1. BaRh2Cd in R-3m, no. 166: DFT-LDA (remark: doubtful) Fermi-surface average of v_F 2.518 10⁵ m/s
2. ordered HfSi0.5Ge0.5 in Amm2, no. 38, keeping the Ti2SiGe lattice: optB88-vdW (remark: doubtful) Fermi-surface average of v_F 5.036 10⁵ m/s
3. WCo2Cu in I4/mmm, no. 139: HSE06 hybrid DFT Fermi-surface average of v_F 5.599 10⁵ m/s
4. Sc2ZrZn in P4/mmm: DFT-LDA Fermi-surface average of v_F 2.463 10⁵ m/s
5. MgLuY in I4mm, no. 107: GGA-PBEsol Fermi-surface average of v_F 2.096 10⁵ m/s, Drude plasma energy ħω_p averaged over directions 3.125 eV, intraband plasma frequency ω_p (E ∥ ab) 3.497 eV, Drude plasma energy ħω_p along the c axis 2.200 eV, ρ × λ (directional average) 12.60 10⁻¹⁶ Ω m², ρ_0λ within the basal plane 10.06 10⁻¹⁶ Ω m²
6. L10 NiFe: LAK (remark: doubtful) Fermi-surface average of v_F 4.424 10⁵ m/s
7. CaSi2 in P6/mmm, on the lattice of BaSi2: M06-SX (remark: doubtful) Fermi-surface average of v_F 10.24 10⁵ m/s
8. B19 VPt in Pmma, no. 51: TM Fermi-surface average of v_F 3.255 10⁵ m/s